{"formula": "Co3Zn", "sg": "No. 123", "xc": "r²SCAN", "site moments (Zn) [μB]": -0.05}
{"formula": "LaNbVO6", "sg": "No. 5", "xc": "r²SCAN+U", "site moments (V) [μB]": 0.79}
{"formula": "RbCuCrTe2Se", "sg": "No. 11", "xc": "r²SCAN+rVV10", "site moments (Cu) [μB]": -0.08, "site moments (Cr) [μB]": 2.93, "site moments (Se) [μB]": -0.08}
{"formula": "RhPd14Cu", "sg": "Amm2", "xc": "r²SCAN", "site moments (Rh) [μB]": 1.33, "site moments (Cu) [μB]": 0.08}
{"formula": "C28H26CuN4O10", "sg": "No. 2", "xc": "r²SCAN+rVV10", "site moments (Cu) [μB]": 0.67}
{"formula": "Cs3Ce3MnS8", "sg": "No. 166", "xc": "r²SCAN+rVV10", "site moments (Ce) [μB]": 0.44, "site moments (Mn) [μB]": 4.43}
{"formula": "FePd2Pt", "sg": "P21/m", "xc": "r²SCAN", "site moments (Fe) [μB]": 3.50, "site moments (Pt) [μB]": 0.45}
{"formula": "CaPaCl6", "sg": "No. 12", "xc": "r²SCAN+rVV10", "site moments (Pa) [μB]": 0.92}
{"formula": "Nb2MnSi3", "sg": "No. 194", "xc": "r²SCAN", "site moments (Mn) [μB]": 1.23}
{"formula": "Th4UO10", "sg": "No. 166", "xc": "r²SCAN+U", "site moments (U) [μB]": 1.74}
{"formula": "LaMgCrSnO6", "sg": "No. 7", "xc": "r²SCAN+U", "site moments (Cr) [μB]": 2.41}
{"formula": "Fe2IrGa", "sg": "No. 216", "xc": "r²SCAN", "site moments (Ir) [μB]": 0.41, "site moments (Ga) [μB]": -0.05}